First-principles data

Mg2Cd2S3Te (space group Cmmm) was studied in MS-PBEl, where its density of states within about 0.2 eV of the Fermi energy equals 0.083 states/eV per atom.

Within r²SCAN, Zn5S2SeTe2 (space group Cm) (+1% biaxial strain in the (001) plane) is found to have an elastic strain energy of 1.436 meV atom⁻¹ and an average in-plane stress (σxx + σyy)/2 (tensile > 0) of 0.967 GPa.